Computed values

formula & system & functional & remark & Fermi-referenced Co 2p3/2 XPS binding energy calibrated to a single measured peak [eV] \\
\hline
pristine Co(0001) & surface Co atom (bonded to 9 Co, and to P of the adsorbate; 0.1 Å above the adsorbate-free surface's top heavy atom) beside reacted PH3 (split into PH2 (on Co) and H (on Co)), 1.19 nm⁻² coverage & RPBE ΔSCF on r²SCAN+rVV10 geometries & its lab check passed, but had no case like this; its calibration, in a metal, may not carry over; other products may be lower; about the mean of a spin-split line & 778.24 \\